DFT results

Task: estimate the r2SCAN result for monoclinic KTlOsF₆ (space group C2).
Answer: formation energy -2.20 eV per atom

Q: What does r2SCAN give for V2WRu (space group P4/mmm)?
A: The colour CIELAB (L*) is 83, the colour CIELAB (a*) is 0.00, the colour CIELAB (b*) is 2 and the colour CIELAB (C*) is 2.

Q: What does r2SCAN give for monoclinic CuAgAl (space group C2/m)?
A: The unscreened plasma energy of free electrons is 7.57 eV, the least unscreened plasma energy over polarisations is 7.32 eV, the lowest plasmon is 12.80 eV, the plasmonic quality −ε1/ε2 at 633 nm is 0.31, the sunlight absorbed by an opaque piece is 29 % and the daylight through a 10 nm film is 21 %.

Task: estimate the r2SCAN result for Mg3Au4Al2 (space group C2/m).
Answer: states at the Fermi level per eV per atom of its element (Au 5d) 0.058 and states at the Fermi level per eV per atom of its element (Al 3p) 0.41

Q: What does r2SCAN shifted to the HSE06 gap give for cubic AlPuF₆ (space group Fm3̄m)?
A: The onset of direct absorption at 10 per μm is 7.14 eV, the direct absorption at 589 nm is 0.00 per μm and the efficiency of an ideal solar cell 0.5 μm thick by direct absorption is 0.0 %.

Q: What does r2SCAN+rVV10 give for C12H14N4O4Zn (space group C2/c)?
A: The bulk over shear modulus is 4.45, the longitudinal sound speed is 3.66 km/s, the transverse sound speed is 1.52 km/s, the mean sound speed is 1.72 km/s, the Debye temperature is 240 K and the minimum lattice thermal conductivity is 0.82 W/(m K).

Q: What does r2SCAN+rVV10 give for orthorhombic CsCdNpSe₃ (space group Cmcm)?
A: The energy above hull is 0.0 meV/atom, the cohesive energy is 3.98 eV/atom, the density is 6.16 g/cm³ and the formation energy with spin-orbit coupling is -1.423 eV/atom.

Task: estimate the r2SCAN result for Ca2CuGa3Ge4 (space group P-4m2).
Answer: electrons per atom (filled shells, Ge 4s) 1.4, band centre from the Fermi level (filled shells, Ge 4s) -8.72 eV, electrons per atom (filled shells, Ge 4p) 3.1 and band centre from the Fermi level (filled shells, Ge 4p) -3.58 eV

Task: estimate the r2SCAN+rVV10 result for orthorhombic Cs₂CdZnP₂ (space group Ibam).
Answer: mean Bader basin volume (Cs) 35.7 Å³, mean Bader basin volume (Cd) 19.2 Å³, mean Bader basin volume (Zn) 14.3 Å³ and mean Bader basin volume (P) 29.6 Å³

Q: What does r2SCAN give for Y4Ru2Pd (space group R-3m)?
A: The mean Bader charge (Y) is 1.46 e, the mean Bader charge (Ru) is -2.24 e and the mean Bader charge (Pd) is -1.38 e.

Task: estimate the r2SCAN result for orthorhombic La₃Ga₅ (space group Cmcm).
Answer: interband ε2 (3 eV) 13 and interband ε2 (5 eV) 11

Q: What does r2SCAN give for orthorhombic HfZn₃ (space group Cmcm)?
A: The elastic constant (C44) is 41.3 GPa, the elastic constant (C55) is 66.7 GPa and the elastic constant (C66) is 36.3 GPa.